[SevenNet-l3i5 (machine-learned potential)] rhombohedral Sr₂AuO₂Br in R-3m: volume = 23.7 Å3/atom
[PET-OMat-S (machine-learned potential)] orthorhombic Cs₂HgI (cesium mercury iodide) in Cmcm: volume = 59.4 Å3/atom